Computed values

crystal  symmetry  case  method  remark  result
zinc-blende GaAs  F-43m  interstitial W  HSE06  a lower state may be missing; this method missed its lab check on levels  full width at half maximum of the emission band at 300 K for electron capture at charge +2 0.21 eV
In₂O₃ with an amorphous structure  -  O atom (bonded to 3 In; 2.59 Å from the defect) at an O vacancy holding one H (charge +1; as H on metal; the missing O was bonded to 4 In; nearest metals In at 2.0 Å, In at 2.1 Å, In at 2.4 Å, In at 2.4 Å and In at 3.7 Å)  LAK on r2SCAN geometries  such values missed their lab check; a learned potential made the glass  ¹⁷O quadrupole coupling C_Q (eQV_zz/h) 5.27 MHz
antipolar orthorhombic (Pbca) Hf0.5Zr0.5O2  -  clamped to the polar phase's (111) plane at +3% biaxial strain, in its own lowest orientation, one quasi-random Hf16Zr16O64 cell  r2SCAN+rVV10  not checked against measurements  smallest of the three pseudocubic lattice parameters 5.090 angstrom; intermediate pseudocubic lattice parameter 5.122 angstrom; longest pseudocubic lattice constant 5.306 angstrom
reaction Li(OAc)(g) + e⁻ → Li⁺(g) + OAc(g) + 2e⁻  -  -  ωB97M-V//ωB97X-D3(BJ)  not checked against measurements  thermochemical threshold at 0 K 10.62 eV
NiAl  Pm-3m  free-standing 1.21 nm thick (110) film, 6 atomic layers, with 8.6 F atoms/nm² adsorbed in an ordered layer on the top face, 300 K, current along [1-10]  r2SCAN  not checked against measurements  width-normalised Sharvin conductance GSh/W 14.4 G₀/nm; area-normalized ballistic conductance 0.917 ×10¹⁵ S/m²; ratio of ballistic conductance per cross-sectional area to that of the bulk 0.892; (σ/τ)/(σ/τ)_bulk at equal constant τ 0.676; G_bal/G_bal,clean along the same crystal direction 1.05
α-cristobalite SiO2(101) with 4.9 single silanols per nm²  -  band of the bend of CH bonded to two C and Hf (the 2nd highest in wavenumber of 6 such; one mode per cell) at the reacting site after the step O-Hf(C5H5)(NMe2)2* → O-HfH(C5H5)(NMe2)* + MeN=CH2 (earlier: HfCp(NMe2)3 binds at O-H and loses NMe2 as HNMe2), 1.6 nm² cell  PBEsol  not checked against measurements; the product may have lower forms  infrared intensity per cell for polarization perpendicular to the surface 0.4 km/mol
product complex for the gas-phase ligand-exchange reaction MoO₂Cl₂ + Al(C₂H₅)₃ → MoO₂(C₂H₅)Cl + Al(C₂H₅)₂Cl  -  multiplicity = 1  r2SCAN-D4//ωB97X-D3(BJ)  not checked against measurements  enthalpy change from the free reactants at 298 K -171.0 kJ/mol
Ru(CO)₅⁺ → Ru(CO)₄⁺ + CO (gas phase)  -  -  ωB97M-V//ωB97X-D3(BJ)  not checked against measurements; far from the other functionals  dissociation energy D_0 1.03 eV
dissociation of adsorbed Al(CH₃)F₂ into adsorbed Al(CH₃)F and F on Rh(211)  -  -  r2SCAN+rVV10//rev-vdW-DF2  this method puts whole depositions too far uphill; the slab's lower magnetic state isn't used  reaction energy at infinite separation of the adsorbed species 0.69 eV
Al3Sc  Pm-3m  free-standing 1.89 nm thick (111) film, 8 atomic layers, with 3.5 F atoms/nm² adsorbed in an ordered layer on the top face, 300 K, current along [1-21]  PBEsol on rescaled r2SCAN geometries  not checked against measurements  width-normalised Sharvin conductance GSh/W 7.83 G₀/nm; area-normalized ballistic conductance 0.322 ×10¹⁵ S/m²; ratio of ballistic conductance per cross-sectional area to that of the bulk 0.569; (σ/τ)/(σ/τ)_bulk at equal constant τ 0.302; G_bal/G_bal,clean along the same crystal direction 0.869
Cl atom loss from gas-phase SnClI₂⁻ to give SnI₂⁻  -  -  ωB97M-V//ωB97X-D3(BJ)  not checked against measurements  dissociation energy D_0 4.15 eV
InGaZnO₄ with an amorphous structure  -  Ga atom (with a share of the trapped electrons; neighbours O at 1.89, 1.92, 1.95 and 1.96 Å; nearest metal In at 2.62 Å; 1.95 Å from the defect) at an O vacancy (charge 0; the missing O was bonded to 2 In and 2 Ga; nearest metals In at 1.6 Å, Ga at 2.0 Å, Ga at 2.4 Å, In at 2.6 Å and Zn at 2.9 Å)  r2SCAN  not checked against measurements; a learned potential made the glass; with the core hole its sign may differ  Ga 1s binding energy shift in the initial-state approximation, relative to the Ga mean in the pristine film 0.28 eV; initial-state ΔBE(Ga 1s) vs. the same atom without the defect 0.39 eV
a-In–Ga–Zn–O with cation ratio In:Ga:Zn = 2:3:1  -  In atom (bonded to 6 O at 2.09 to 2.41 Å), pristine structure from quench run 2  HSE06 on r2SCAN geometries  such values missed their lab check, which had only other elements; a learned potential made the glass  ¹¹⁵In C_Q -264 MHz
Cl-covered Si(001)-2×1  -  reaction SiCl2(g) + Cl* → SiCl3* (insertion in a surface bond) at a surface Ge atom next to Si, 2.36 nm² cell  transition-state theory on rev-vdW-DF2//r2SCAN+rVV10  not checked against measurements  base-10 logarithm of the per-site rate (s⁻¹, per free site) of barrier crossing from the gas at 1 Torr and 400 °C 0.9; base-10 logarithm of the per-site rate (s⁻¹, per free site) of barrier crossing from the gas at 1 Torr and 600 °C 1.0; base-10 logarithm of the per-site rate (s⁻¹, per free site) of barrier crossing from the gas at 1 Torr and 800 °C 1.2; base-10 logarithm of the per-site rate (s⁻¹, per free site) of barrier crossing from the gas at 1 Torr and 1000 °C 1.3; log10 k_ads→TS (k in s⁻¹) at 400 °C 9.9; log10 k_ads→TS (k in s⁻¹) at 600 °C 10.3
Hf₀.₅Zr₀.₅O₂:Ce (Pca2₁, Ce on 12.5% of cation sites)  -  (001) thin film under -2% biaxial strain, one quasirandom Hf₁₄Zr₁₄Ce₄O₆₄ supercell  PBEsol  not checked against measurements  lattice parameter a 5.171 angstrom; b lattice parameter 4.985 angstrom; lattice parameter c 5.191 angstrom
gaseous CH2F  -  name: fluoromethyl radical  binary-encounter-Bethe (BEB) theory on Hartree-Fock orbitals with an ωB97M-V threshold  not checked against measurements  position of the maximum in the electron ionisation cross-section 96 eV
ordered Ga₀.₁₂₅Al₀.₈₇₅N  Cm  substitutional C on the N site, ordered alloy, Wyckoff position 2a, neighbors: 3 Al + 1 Ga, mean distance 1.91 Å  DD-RSH-CAM  an unsure finite-size correction; this method missed its lab check  charge-state transition level (5+/4+) referenced to the VBM 0.43 eV; charge-state transition level (5+/4+) under the CBM 5.56 eV
MoOCl₃ adsorbed on Mo(110) with an Cl precoverage of 5.3 nm⁻²  -  surface cell area 1.12 nm²  r2SCAN+rVV10//rev-vdW-DF2  the same calculation in rev-vdW-DF2 missed its lab check on clean surfaces; the layer rearranges into a higher form than its reference, and a lower one may exist; it may split as it lands  Ead (negative = bound) -4.11 eV
bare Si(100), with buckled dimers (p(2×2)) versus amorphous Si3N4 with 4.3 NH2 and 4.3 NH per nm²  -  initial uptake of Si2H6 with no inhibitor, 10 Pa precursor partial pressure  transition-state theory on optB88-vdW//r2SCAN+rVV10 (no better than guessing on published processes)  r2SCAN+rVV10 missed its lab check on sticking probabilities; first steps on ideal surfaces, not a film's selectivity; one patch of a glass that a learned potential made; the limits are for a further step that takes 1 s or no time; the slab has a lower form; this approach missed its lab check on selectivity; uptake on Si3N4 may be too low  log10 relative uptake rate (bare Si vs. Si₃N₄, 500 °C, lower limit) 5.1; log10 relative uptake rate (bare Si vs. Si₃N₄, 600 °C, lower limit) 4.3; upper bound of log₁₀ of the uptake rate on bare silicon relative to Si₃N₄ at 500 °C 6.9; upper bound of log₁₀ of the uptake rate on bare silicon relative to Si₃N₄ at 600 °C 6.0
a free-standing (110) film of 8 cation layers cut from polar orthorhombic (Pca21) HfO2  -  polar axis c, with 1 × (O replaced by 2 Cl) on each face per 36 Å² cell  LDA on r2SCAN+rVV10 geometries  not checked against measurements  E_surf (mean of both faces, relative to the crystal and free HCl and H2O at 0 K) 0.7 J m⁻²; E_form referenced to monoclinic P21/c bulk and free molecular HCl and H₂O at 0 K 248.8 meV per cation; bulk energy difference ΔE, parent phase minus monoclinic (P21/c) phase 48.6 meV per cation; ΔE_rxn per O exchanged for 2 Cl (clean-slab reference, HCl consumed, H₂O formed, negative if favored) -2.663 eV; absolute difference in E_vac between the top and bottom surfaces 0.01 eV
monocation [Ni(NO₂)(H₂O)₄]⁺ in water solution  -  distorted octahedral, triplet, ligand bound by 2 O; ligand, in any protonation state: nitrite  ωB97M-V/SMD//B3LYP-D4 with no outer waters  -  IAO partial charge of Ni 1.35 e; total IAO charge on coordinated NO₂ -0.74 e; IAO group charge averaged over the water ligands 0.10 e; maximum hydrogen IAO charge 0.439 e; spin population at the Ni center 1.77
Nb2PdS6  C2/m  r2SCAN structure, axes b < c < a  LAK  without dispersion, so weakly bound layers or chains may lie too far apart; its Fermi surface is small, so slight doping could change this greatly; it has a gap, or nearly one, in some functional, so may be no metal  Fermi velocity averaged over the Fermi surface 2.56 ×10⁵ m/s
Si adatom on Si-terminated W5Si3-type W5Si3(101)  -  terminating atoms displaced, lowest energy found at the periodicity of the truncated bulk  PBEsol  not checked against measurements; a lower form of the defect may exist  300 °C effective formation energy referred to the bulk crystal at stoichiometry 0.29 eV
amorphous Al₂O₃ layer between (110)-oriented molybdenum electrodes with an additional 6.2 oxygen atoms per square nanometre  -  Mo atom (bonded to 11 Mo at 2.52 to 3.18 Å; bonded to the added Mo; in the electrode's outer plane) at Mo on Al's site (1.9 Å into the amorphous Al2O3 from the electrode's outer plane) in a stack  PBEsol ΔSCF on r2SCAN geometries  atoms' shifts narrowly missed their lab check; one small model of the interface; the stack has a lower, rebuilt form; includes a wider rearrangement of the stack  EB(Mo 3d5/2) relative to EF, calibrated to one measured peak 227.81 eV; Mo 3d BE shift vs. the mean BE inside the defect-free electrode -0.31 eV; Mo 3d initial-state shift with respect to the average binding energy in the electrode interior of the defect-free stack -0.40 eV; Mo 3d BE shift due to core-hole screening, relative to the mean line inside the electrode with the defect absent 0.09 eV
amorphous In-Ga oxide (In:Ga = 3:1)  -  O atom (bonded to 4 In; 3.97 Å from the defect) at interstitial H (charge -1; as a hydroxyl; nearest metals In at 2.6 Å, In at 2.7 Å, In at 2.8 Å, In at 2.9 Å and In at 3.1 Å)  r2SCAN  such values missed their lab check; a learned potential made the glass; it may ionize in a larger cell; metals trap two of the electrons, and in HSE06 such forms are almost never as stable as charge +1  ¹⁷O quadrupole coupling C_Q (eQV_zz/h) -1.94 MHz; quadrupolar asymmetry parameter ηQ 0.77
TiN(111)/o-Hf₀.₅Zr₀.₅O₂/TiN(111) capacitor  -  mean line of the regular Hf atoms 3 to 5.5 Å from the metal in the orthorhombic Hf0.5Zr0.5O2 in a stack  PBEsol on r2SCAN geometries  one small model of the interface; the frozen core made Hf's shifts 21% too large in test molecules  SD of the initial-state Hf 4f CLS over atomic sites 0.25 eV
gaseous TeCl2⁻  -  doublet, anion of: tellurium dichloride  ωB97X-D3(BJ)  -  zero point energy (ZPE) 0.036 eV
CH₂OH* → CH₂* + OH* step on ruthenium/silicon-terminated CsCl-type RuSi(110)  -  -  optB88-vdW//rev-vdW-DF2  not checked against measurements  reaction energy at infinite separation of the adsorbed species -0.58 eV
Ti(0001) with 5.1 Cl per nm² on its terrace  -  etch step *TiCl2 + *Cl → TiCl3(g) (the Ti is an adatom, and takes Cl from the terrace), 1.19 nm² cell  r2SCAN+rVV10  not checked against measurements; a higher saddle may lie on the way; r2SCAN+rVV10's magnetism here may be an artefact  E_act 0.24 eV
reaction CCl₂I(g) + e⁻ → CCl₂(g) + I⁻(g)  -  -  PBE0-D3(BJ)//ωB97X-D3(BJ)  not checked against measurements  thermochemical threshold at 0 K -1.09 eV
the gas-phase ion-pair formation e⁻ + ZrO2 → ZrO⁺ + O⁻ + e⁻  -  -  PBE0-D3(BJ)//ωB97X-D3(BJ)  not checked against measurements  thermochemical threshold at 0 K 11.73 eV
monoclinic (P21/c) Hf0.5Zr0.5O2 with Sc on 6.25% of the cation sites and Ta on 6.25% of the cation sites  -  stress-free, one quasi-random Hf14Zr14Sc2Ta2O64 cell  HSE06 on r2SCAN+rVV10 geometries  not checked against measurements  top of the occupied states relative to that of the polar Pca2_1 phase, anion-aligned 0.02 eV; anion-aligned conduction band edge, with the polar Pca21 phase's conduction band edge as zero -0.18 eV